Calculated properties

- clean platinum (111) surface, ordered monolayer of the phosphonic acid C12H11O3P (R-PO(OH)2 → RPO3H* + ½ H2, R = biphenyl-4-yl): r²SCAN+rVV10 on rev-vdW-DF2 geometries (remark: not checked against measurements; a small difference, which magnifies errors) differential reaction energy per molecule from 3.75 to 4.28 molecules/nm² (negative = favorable) -1.9 eV
- interstitial N at the metastable form of the coincidence interface of RuAl(110) with O-terminated α-quartz SiO2(0001), areal solute density 1/1.26 nm⁻², commensurate 10:6 surface cells, θ = 0°, ε(SiO2) = 1.1%, -1%: r2SCAN meta-GGA (remark: not checked against measurements; an idealized interface, with no sites tried inside the SiO2; the partner has distorted; the clean interface may be only metastable; may not be fully relaxed; the host has moments that may be an artifact; the interface was relaxed in a higher electronic state; the conductor would break within itself first; the fracture surfaces are metastable; the bare oxygen-rich face may have a lower form) interstitial-solute segregation energy to the RuAl fracture surface from bulk RuAl (negative for favorable segregation) -1.73 eV